{"compound": "Ba4Ir2O9", "space_group": "P-3m1", "method": "v2-sregTM", "density of states within about 0.4 eV of the Fermi energy [states/eV per atom]": 0.364, "near-E_F spin polarization [%]": -40.97, "max. atomic spin moment m_s [Bohr magnetons]": 1.130}
{"compound": "FeRuSi", "space_group": "Cmcm", "method": "TM", "density of states within about 0.4 eV of the Fermi energy [states/eV per atom]": 0.827, "near-E_F spin polarization [%]": -18.34, "max. atomic spin moment m_s [Bohr magnetons]": 1.913}
{"compound": "CuV3", "space_group": "Pm-3n", "system": "Mo_V defect, 1 in 24", "method": "DFT (PBEsol)", "density of states within about 0.4 eV of the Fermi energy [states/eV per atom]": 1.355, "near-E_F spin polarization [%]": 3.30, "total spin moment per cell [Bohr magnetons]": 4.919, "max. atomic spin moment m_s [Bohr magnetons]": 0.184}
{"compound": "Y3PS2", "space_group": "P-3m1", "system": "neutral P interstitial, 24-atom cell", "method": "DFT (PBEsol)", "density of states within about 0.4 eV of the Fermi energy [states/eV per atom]": 0.261}
{"compound": "Nb4InSiC2", "space_group": "P-6m2", "system": "neutral In vacancy, 32-atom cell", "method": "SG4", "density of states within about 0.4 eV of the Fermi energy [states/eV per atom]": 0.498}
{"compound": "Mo4WNb3", "space_group": "P4/mmm", "system": "Bi_W defect, 1 in 4", "method": "DFT (PBEsol)", "density of states within about 0.4 eV of the Fermi energy [states/eV per atom]": 0.680}
{"compound": "Al7Cr", "space_group": "Fm-3m", "system": "neutral Al_Cr defect, 32-atom cell", "method": "hybrid DFT (HSE06)", "density of states within about 0.4 eV of the Fermi energy [states/eV per atom]": 0.313, "near-E_F spin polarization [%]": -5.97, "total spin moment per cell [Bohr magnetons]": 12.01, "max. atomic spin moment m_s [Bohr magnetons]": 3.700}
{"compound": "AgPdY2", "space_group": "P4/mmm", "system": "neutral C_i defect, 32-atom cell", "method": "N12", "density of states within about 0.4 eV of the Fermi energy [states/eV per atom]": 0.709}
{"compound": "GaNb2C MAX phase", "method": "DFT-LDA", "density of states within about 0.4 eV of the Fermi energy [states/eV per atom]": 0.401}
{"compound": "Al4Pt3MnY2", "space_group": "P-4m2", "system": "neutral Vac_Al defect (site 2 of 3), 30-atom cell", "method": "DFT (r2SCAN)", "density of states within about 0.4 eV of the Fermi energy [states/eV per atom]": 0.562, "near-E_F spin polarization [%]": -1.88, "total spin moment per cell [Bohr magnetons]": 9.941, "max. atomic spin moment m_s [Bohr magnetons]": 3.829}
{"compound": "GaFrP", "space_group": "Immm", "system": "neutral Vac_Fr defect, 30-atom cell", "method": "hybrid DFT (HSE06)", "density of states within about 0.4 eV of the Fermi energy [states/eV per atom]": 0.159}
{"compound": "SnPd6Sb2", "space_group": "P-62m", "system": "neutral Vac_Pd defect (12-fold site), 27-atom cell", "method": "DFT-LDA", "density of states within about 0.4 eV of the Fermi energy [states/eV per atom]": 0.391}
{"compound": "4Hc-TaSe2", "system": "W_Ta defect (site 1 of 2), 1 in 12", "method": "rVV10", "density of states within about 0.4 eV of the Fermi energy [states/eV per atom]": 0.674}
{"compound": "CaAu4Al8", "space_group": "I4/mmm", "method": "DFT (PBEsol)", "density of states within about 0.4 eV of the Fermi energy [states/eV per atom]": 0.290}
{"compound": "1T-NbS2", "system": "Cu_Nb defect, 1 in 9", "method": "r2SCAN+D3(BJ)", "density of states within about 0.4 eV of the Fermi energy [states/eV per atom]": 0.403}
{"compound": "Ni4AgIn", "space_group": "F-43m", "system": "neutral In vacancy, 24-atom cell", "method": "SOGGA", "remark": "not the ground state; doubtful", "density of states within about 0.4 eV of the Fermi energy [states/eV per atom]": 1.156}